Calculated properties

Mn3Co4Al [I4/mmm]
functional: DFT-r2SCAN
magnetic moment: 1.5 μB per atom